[r²SCAN+rVV10] Y8SbAs3Te4 (R-3m): Fermi-level density of states = 0.38 per eV per atom
[r2SCAN] rhombohedral NaBa3RuO6 (#167): separation of the two highest valence bands in the VBM spin channel = 0.00 eV
[r²SCAN+rVV10] α-MgCl2 (R-3m): Cl quadrupolar coupling constant CQ (absolute value) = 4.40 MHz, highest zero-field quadrupole resonance frequency of the Cl nuclei = 2.20 MHz
[r²SCAN+rVV10] orthorhombic TlGeI3 (#62): number of 5p electrons per iodine atom in filled states = 5.2, occupied I 5p band center relative to the valence band maximum = -1.97 eV